Calculated properties

SnGeSiO6 [P312]
functional: r²SCAN
magnetic moment: 0.00 Bohr magnetons per atom

InScTl2S4 [P-3m1, no. 164]
functional: r2SCAN+rVV10
incompressibility: 58 GPa

Ba4Bi3F4 [I4/mmm]
functional: r2SCAN+rVV10
calculated density: 6.52 g/cm^3
decomposition energy ΔEd (compound minus competing phases): 61 meV per atom
crystal binding energy relative to isolated atoms: 4.50 eV atom⁻¹
electronic density of states at the Fermi level N(EF): 0.26 per eV per atom

Sn2AsS [R-3m]
functional: PBEsol
shear modulus μ: 19 GPa
modulus of elasticity: 53 GPa

Bi2Y2Te [P4/nmm, no. 129]
functional: r²SCAN
incompressibility: 57 GPa

AlMnSi [Fdd2, no. 43]
functional: r2SCAN+rVV10
mean atomic volume: 12.3 Å³ per atom

Bi2O2Se [I4/mmm, no. 139]
functional: r²SCAN
shear modulus μ: 27 GPa
modulus of elasticity: 74 GPa
measured: Young's modulus = 59.9 GPa

LuYAsTe [R3m], spin-orbit: if heavy
functional: the bands' velocities (r2SCAN, with PBEsol's spin-orbit correction)
Drude plasma frequency calculated with r2SCAN: 4.08 eV

Ti2HfSc5N8 [C2/m, no. 12], double counting: following, kelvin: 600, wavelength: 555
functional: r2SCAN+DMFT at 600 K with no U on the anions
paramagnetic gap from the DMFT optics calculation: 0.0 eV
reflectance at a wavelength of 555 nm from dynamical mean-field theory: 10 %
DMFT absorption coefficient at 555 nm: 12.3 per μm
conductivity spectral weight from 0 to 0.5 eV in DMFT, normalised to its band-theory value: 100 %
DMFT solar absorptance of a flat metal surface: 48 %
DMFT-calculated visible light transmission (VLT) through a 10 nm metal layer: 80 %

NbNaSiO5 [Pnma, no. 62]
functional: Meep, on r2SCAN with the gap of HSE06
extinction ratio of the wire grid at 193 nm: 40.5 dB
193 nm transmittance as a wire-grid polarizer: 27 %

NH4Br phase IV
functional: rev-vdW-DF2
magnetic moment: 0.00 Bohr magnetons per atom

Ti2Mg8CO9 [R-3m, no. 166]
functional: r²SCAN
mean atomic volume: 9.4 Å³ per atom

α-MoO3 [Pnma, no. 62]
functional: r2SCAN+U with the gap of HSE06, with independent particles
k_film(248 nm): 0.90
film RI at 248 nm: 3.31

V4KO10F [Cmc21, no. 36], temperature: 300, mass of: K, mass: 85.5
functional: Boltzmann equation in PET-MAD, on a structure that the potential relaxed and DFT didn't, with K's mass set to 85.5
mean phonon thermal conductivity at 300 K from ML-potential Boltzmann transport with mass substitution on one element: 1.29 W/mK
largest eigenvalue of the κl tensor at 300 K (Peierls–Boltzmann equation, machine-learned force field, mass of one species rescaled): 1.62 W/mK
smallest principal value of the MLIP-based BTE lattice thermal conductivity tensor at 300 K with the mass of one element artificially altered: 0.70 W/mK
ratio of κph along the most conductive direction to that along the least conductive at 300 K with one element assigned a different mass (Boltzmann transport, ML force field): 2.32
isotopically pure κ_lat at 300 K (orientational average, phonon BTE, machine-learned force field, mass substitution on one element): 1.29 W/mK
phonon ⟨Γ/ω⟩ at 300 K (MLIP, BTE, modified mass for one element): 4.90 %

Ni2CoSi6 [Cmcm, no. 63]
functional: PBEsol
incompressibility: 175 GPa

bcc SF6
functional: HSE06
calculated smallest direct gap: 9.08 eV